First-principles data

[spin-polarised G₀W₀@HSE06 (with r²SCAN+U's spin-orbit coupling added)] Y5Mo2O12 (C2, no. 5): exchange splitting of the conduction band minimum from G0W0 on top of HSE06 including spin-orbit coupling = 0.15 eV, Eg (HSE06+G0W0+SOC) = 1.89 eV, HSE06+G0W0+SOC energy of the lowest empty d level relative to the conduction band minimum = 0.00 eV
[spin-polarised G₀W₀@HSE06 (with r²SCAN+U's spin-orbit coupling added)] SnV3O8 (P1, no. 1): exchange splitting of the conduction band minimum from G0W0 on top of HSE06 including spin-orbit coupling = 0.30 eV, Eg (HSE06+G0W0+SOC) = 2.48 eV, HSE06+G0W0+SOC energy of the lowest empty d level relative to the conduction band minimum = 0.00 eV
[spin-polarised G₀W₀@HSE06 (with r²SCAN+U's spin-orbit coupling added)] Ca2V3O8 (C2/m, no. 12): exchange splitting of the conduction band minimum from G0W0 on top of HSE06 including spin-orbit coupling = 0.50 eV, Eg (HSE06+G0W0+SOC) = 2.85 eV, HSE06+G0W0+SOC energy of the lowest empty d level relative to the conduction band minimum = 0.00 eV
[spin-polarised G₀W₀@HSE06 (with PBEsol+U's spin-orbit coupling added)] orthorhombic perovskite CaVO3: exchange splitting of the conduction band minimum from G0W0 on top of HSE06 including spin-orbit coupling = 0.00 eV, Eg (HSE06+G0W0+SOC) = 1.70 eV, HSE06+G0W0+SOC energy of the lowest empty d level relative to the conduction band minimum = 0.00 eV
[spin-polarised G₀W₀@HSE06 (with r²SCAN+U's spin-orbit coupling added)] MgFeCrO4 (Imma, no. 74): exchange splitting of the conduction band minimum from G0W0 on top of HSE06 including spin-orbit coupling = 1.95 eV, Eg (HSE06+G0W0+SOC) = 3.63 eV, HSE06+G0W0+SOC energy of the lowest empty d level relative to the conduction band minimum = 0.00 eV